Ca3Hg2Se3 (P4/mmm), (001) surface
functional: r2SCAN+rVV10
surface energy σ: 0.38 J m-2

Ag2CuPSe4 (Pmn21), (101) surface
functional: r²SCAN
surface energy σ: 0.26 J m-2

Pb4La4Ti7O24 (P1), (001) surface
functional: r²SCAN
surface energy σ: 0.94 J m-2

Pt$_{4}$Ge$_{3}$As$_{2}$Te$_{3}$ (R3), (21$\bar{3}$1)-oriented surface
functional: r2SCAN+rVV10
surface energy σ: 1.31 J m-2

Na$_{2}$BiSbSe$_{4}$ (P2$_{1}$/c), (10$\bar{1}$)-oriented surface
functional: r²SCAN
surface energy σ: 0.28 J m-2

CsAgSe (P4/nmm), (211)-oriented surface
functional: r2SCAN+rVV10
surface energy σ: 0.38 J m-2

B3CuS3Se (C2/m), (110)-oriented surface
functional: r²SCAN
surface energy σ: 0.61 J m-2

Cs$_{3}$AsTe$_{3}$ (P2$_{1}$/c), (10$\bar{1}$)-oriented surface
functional: r2SCAN+rVV10
surface energy σ: 0.29 J m-2